H-adsorbed GaN(10-10) (θ = 4.1 H/nm², initially adsorbate-free surface), in-plane supercell area: 0.99 nm2 / HSE06//r2SCAN+rVV10 / highest occupied energy level in the top half of the slab with respect to vacuum: -6.37 eV / E_LUMO − E_vac for the upper half of the slab: -2.58 eV
Ge(110):H, one H on each top Ge atom, after substituting Cl for 4.4 H per nm², in-plane supercell area: 1.36 nm2 / r2SCAN+rVV10 (remark: this method missed its lab check on level shifts) / highest occupied energy level in the top half of the slab with respect to vacuum: -5.58 eV / E_LUMO − E_vac for the upper half of the slab: -4.51 eV
fluorinated anatase TiO2(101), with 5.2 terminal F and 5.2 bridging F per nm², after adsorbing 0.9 HF per nm², in-plane supercell area: 1.16 nm2 / HSE06//r2SCAN+rVV10 / highest occupied energy level in the top half of the slab with respect to vacuum: -10.44 eV / E_LUMO − E_vac for the upper half of the slab: -6.45 eV
bare SrO-terminated tetragonal SrTiO3(001) after adsorption of 0.8 HBr per nm², in-plane supercell area: 1.21 nm2 / r2SCAN+rVV10 / highest occupied energy level in the top half of the slab with respect to vacuum: -5.37 eV / E_LUMO − E_vac for the upper half of the slab: -2.86 eV
initially bare 4H-SiC(11-20), after adsorbing 14.9 O per nm², 1.07 nm² cell / HSE06//r2SCAN+rVV10 (remark: a lower structure may exist; a rebuilt layer, which a real surface needn't reach; r2SCAN+rVV10 missed its lab check on level shifts) / highest occupied energy level in the top half of the slab with respect to vacuum: -6.28 eV / E_LUMO − E_vac for the upper half of the slab: -3.78 eV